{"compound": "cubic Nb", "space_group": "Fd-3m", "method": "hybrid DFT (HSE06)", "D(E) averaged from about 0.2 eV below to about 0.2 eV above EF [states/eV per atom]": 0.799, "arithmetic mean of the Voigt and Reuss shear moduli [GPa]": 46.45, "VRH Young's modulus [GPa]": 128.6, "ΔE vs. BCC [meV atom⁻¹]": 123.2, "isotropic Poisson ratio (VRH)": 0.385, "vL (polycrystal) [km s⁻¹]": 5.453, "experiment": "Nb (Im-3m): shear modulus 37.4 GPa, Poisson's ratio 0.38 (annealed), longitudinal speed of sound 5068 m/s (293 K); Nb (bcc, Im-3m): Young's modulus 103 GPa (298 K)"}
{"compound": "Zr2ScFe2Cu", "space_group": "I4mm", "system": "+2.4% biaxial strain in the (110) plane", "method": "PET-OMAD-S (machine-learned potential)", "mean atomic volume [A^3/atom]": 16.1}
{"compound": "LaMnSi", "space_group": "P4/nmm", "method": "BLYP", "remark": "doubtful: it includes the strain energy of another functional's geometry", "formation energy [eV/atom]": -0.36}
{"compound": "tetragonal PbSnZnSe3", "space_group": "I4mm", "method": "PBEsol+SOC", "calculated E_gap [eV]": 0.00}
{"compound": "Ca2RhAlO6", "space_group": "C2/m", "method": "DFT-PBEsol", "net spin moment [Bohr magnetons per atom]": 0.10}
{"compound": "tetragonal YTi2N3", "space_group": "I4/mmm", "system": "at the lattice parameters of YZr2N3", "method": "DFT-PBEsol", "D(E) averaged from about 0.2 eV below to about 0.2 eV above EF [states/eV per atom]": 0.456}
{"compound": "tetragonal TaNb2Mo3", "space_group": "I4/mmm", "system": "I4/mmm atomic arrangement with 56% mixed pairs", "method": "DFT (r2SCAN)", "formation energy [eV/atom]": -0.15}
{"compound": "hexagonal Mn4CdGaC2", "space_group": "P-6m2", "system": "at the lattice parameters of Mn4ZnGaC2", "method": "DFT (r2SCAN)", "net spin moment [Bohr magnetons per atom]": 1.22}
{"compound": "trigonal CsInVCl6", "space_group": "P312", "system": "ferromagnetic alignment", "method": "DFT (LDA)", "largest local magnetic moment (spin contribution) [μB]": 2.564}
{"compound": "Ca3Ag2Ga", "space_group": "P4/mmm", "method": "DFT (r2SCAN)", "calculated E_gap [eV]": 0.00}
{"compound": "Mo3Te4", "space_group": "R-3", "system": "+1% uniaxial strain along [0001]", "method": "DFT-PBEsol", "E_strain [meV atom⁻¹]": 0.247, "longitudinal stress in uniaxial tension (+) or compression (−) [GPa]": 0.347}
{"compound": "orthorhombic Ti5Co6Cu", "space_group": "Immm", "system": "uniaxially strained by +1.5% along [001]", "method": "DFT-PBEsol", "calculated E_gap [eV]": 0.00}
{"compound": "rhombohedral MgPb2Sn2Se5", "space_group": "R3m", "system": "at the lattice parameters of MgPb2Sn2S5", "method": "DFT (r2SCAN)", "mean nearest-neighbour distance [Å]": 2.848, "average nearest-neighbor distance at the 6-coordinate Se site [Å]": 2.889}
{"compound": "rhombohedral YRhH6", "space_group": "R-3m", "method": "DFT (r2SCAN)", "mean atomic volume [A^3/atom]": 8.2}
{"compound": "Cr2Ga2Se5", "space_group": "P-3m1", "method": "BEEF-vdW", "D(E) averaged from about 0.2 eV below to about 0.2 eV above EF [states/eV per atom]": 0.400, "largest local magnetic moment (spin contribution) [μB]": 3.683}
{"compound": "rhombohedral B6P", "space_group": "R-3m", "method": "PBEsol+D3(BJ)", "calculated E_gap [eV]": 2.39, "experiment": "band gap 3.3 eV (boron carbide type, 300 K, indirect, E perpendicular to c, optical absorption)"}